* GaN (wurtzite), Yb content 33.3% of cation sites, cell and ions relaxed to zero stress, single Ga$_{32}$Yb$_{16}$N$_{48}$ SQS cell: PBEsol (remark: the same calculation in r2SCAN+rVV10 missed its lab check) ε$_{∞}$ perpendicular to c 6.34, extraordinary component of the high-frequency dielectric tensor, E ∥ c 6.51
* oxygen interstitial (O_i) in a-In-Ga-Zn-O with In:Ga:Zn = 1:3:6, E$_{F}$ = E$_{CBM}$, μ_O = ½E(O$_{2}$), peroxide site, bond lengths at q = 0: O(1)–Ga 1.88 Å, O(1)–Zn 2.04 Å, O(2)–Ga 1.99 Å, O(2)–Zn 2.00 Å: r²SCAN (remark: a learned potential made the glass; not checked against measurements, and a related check on crystals missed; a single hole may be bound too weakly; one site in one model; a lower form of another sort isn't counted) energy of formation for charge state -1 0.32 eV
* unsupported 6-cation-layer slab model of the (100) surface of cubic fluorite CeO$_{2}$ (Fm-3m), after adsorption of 2 H$_{2}$O per 29 Å² on each of the two surfaces: one-shot HSE06 on r2SCAN+rVV10 orbitals and geometries (remark: not checked against measurements; sensitive to the arrangement of H; one-shot gaps come out too wide in this compound; the k-mesh can miss a band edge) EA (average of both surfaces) 2.36 eV, calculated band gap E$_{g}$ (counting any surface states) 4.5 eV
* Al$_{5}$W (space group P6$_{3}$22), Cl interstitial (Cl$_\text{i}$): PBEsol (remark: not checked against measurements; may not be converged with the cell's size) defect formation energy relative to the lowest-energy Cl site at the Al-rich limit where a native defect becomes spontaneous 2.04 eV, defect formation energy relative to the lowest-energy Cl site at the W-rich limit where a native defect becomes spontaneous 1.42 eV, relative formation energy of Cl (most stable site = 0) at chemical potentials midway between the two limits 1.17 eV
* an adatom of Au on free-standing monolayer PdSe2 (pentagonal): rev-vdW-DF2 (remark: such values missed their lab check) (+1/0) thermodynamic transition level above the valence band edge -0.14 eV, (+1/0) thermodynamic transition level below the conduction band edge 1.53 eV, vacuum-referenced (+1/0) charge transition level -5.74 eV, (0/-1) thermodynamic transition level above the valence band edge 0.94 eV, (0/-1) thermodynamic transition level below the conduction band edge 0.45 eV, vacuum-referenced (0/-1) charge transition level -4.66 eV
* the intermediate in the aqueous oxidation of the Si-Si bond of SiHF-Si on an edge of a ten-atom cage cut from silicon and capped with H, as on a (100) face (a cluster model of silicon) by H2O2, 3 further explicit waters, etchant at 1 mol/L, multistep oxidation; at this point: adduct: B3LYP-D4/C-PCM Si-Si bond distance (bond to the leaving group) 2.369 Å, new-bond length d(Si–O) 1.938 Å, angle between the newly formed bond and the leaving-group bond 86 °
* Al(CH$_{3}$)(ads) on Mo(321): rev-vdW-DF2 (remark: this method missed its lab check) formation energy with Al(s), CH$_{4}$(g) and H$_{2}$(g) as reference states -1.16 eV
* a (111) superlattice of perovskite SrTiO3 and CaTiO3, 1 and 3 cation planes in turn, stress-free, space group P21, pseudocubic axes a ≤ b ≤ c: r2SCAN+rVV10 (remark: this method missed its lab check; functionals disagree on how polar it is; the cell is polar, so this may be a frozen ferroelectric's response; omits the quantum motion that keeps real SrTiO3 non-polar) soft TO mode frequency for E ∥ a 76 cm⁻¹, frequency of the soft mode polarized along b 82 cm⁻¹, polar soft-mode frequency ω$_{SM}$ along c 82 cm⁻¹, ratio of the soft-mode dielectric strength to the ionic permittivity along a 0.87, relative contribution of the soft mode to the lattice dielectric constant along b 0.55, c-axis soft-mode contribution normalized to the c-axis ionic dielectric constant 0.55
* the gas-phase reaction La(OiPr)3 → La(OH)(OiPr)2 + propene: transition-state theory on PBE0-D3(BJ) (remark: not checked against measurements) log10 of the first-order rate coefficient at the high-pressure limit, in s⁻¹, at 200 °C -16.8, log10 of the first-order rate coefficient at the high-pressure limit, in s⁻¹, at 300 °C -11.5, log10 of the first-order rate coefficient at the high-pressure limit, in s⁻¹, at 400 °C -7.8
* free-standing (01-11) film of 6 cation layers cut from hexagonal (P-3m1) La2O3, planes indexed in a 3.9 × 3.9 × 6.1 Å lattice, (2×1) surface mesh, loading of 5 H$_{2}$O/55 Å² on each face: r2SCAN+rVV10 (remark: not checked against measurements; sensitive to the arrangement of H) absolute vacuum-level difference between the two surfaces 0.00 eV, ionisation potential shift relative to the clean slab (measured from the bulk valence band maximum, averaged over the two faces) 0.62 eV
* electron-impact ion-pair formation from gas-phase AsOBr$_{2}$ giving AsOBr⁺ and Br⁻: CCSD(T)//ωB97X-D3(BJ) (remark: not checked against measurements) thermochemical onset at 0 K 8.00 eV
* gas-phase silylation Cu(P(CH3)3)Cp + SiH4 → Cu(P(CH3)3)(SiH3) + CpH: ωB97M-V//ωB97X-D3(BJ) (remark: not checked against measurements) molar reaction enthalpy Δ$_{r}$H at T = 298 K 82.0 kJ mol⁻¹, free enthalpy of reaction Δ$_{r}$G at 100 °C and 1 bar 71.2 kJ mol⁻¹, free enthalpy of reaction Δ$_{r}$G at 200 °C and 1 bar 68.3 kJ mol⁻¹, free enthalpy of reaction Δ$_{r}$G at 300 °C and 1 bar 65.5 kJ mol⁻¹, free enthalpy of reaction Δ$_{r}$G at 400 °C and 1 bar 62.8 kJ mol⁻¹